Computed values

[r2SCAN+rVV10] monoclinic (P21/c) ZrO2 with uncompensated vacancies on 1.56% of the O sites, clamped to the polar phase's (111) plane at +2% biaxial strain, in its own lowest orientation, Zr32O63 cell: mean net Bader charge of Zr = 2.64 e, mean net Bader charge of O = -1.34 e
[r2SCAN+rVV10] oxygen-deficient ferroelectric o-phase ZrO₂ (Pca2_1), uncompensated, O-site vacancy fraction 3.12%, 0% biaxially strained (001) film, modeled with a cell of Zr₃₂O₆₂: mean net Bader charge of Zr = 2.61 e, mean net Bader charge of O = -1.35 e
[r2SCAN+rVV10] polar orthorhombic (Pca21) ZrO2 with Se on 1.56% of the anion sites, stress-free, Zr32O63Se cell: mean net Bader charge of Zr = 2.68 e, mean net Bader charge of O = -1.34 e, mean net Bader charge of Se = -1.00 e
[r2SCAN+rVV10] tetragonal (P42/nmc) ZrO2 with S on 6.25% of the anion sites, fully relaxed Zr₃₂O₆₀S₄ supercell (remark: the tetragonal cell is distorted, and is tetragonal only on average): mean net Bader charge of Zr = 2.65 e, mean net Bader charge of O = -1.34 e, mean net Bader charge of S = -1.14 e
[r2SCAN+rVV10] polar orthorhombic (Pca2_1) HfO₂, Zr on 75% of cation sites, dopants filling adjacent cation planes in turn, planes normal to the polar phase's c axis, fully relaxed Zr₂₄Hf₈O₆₄ supercell: mean net Bader charge of Zr = 2.69 e, mean net Bader charge of Hf = 2.73 e, mean net Bader charge of O = -1.35 e
[r2SCAN+rVV10] tetragonal (P42/nmc) ZrO2, clamped to the polar phase's (111) plane at -2% biaxial strain, in its own lowest orientation: mean net Bader charge of Zr = 2.70 e, mean net Bader charge of O = -1.35 e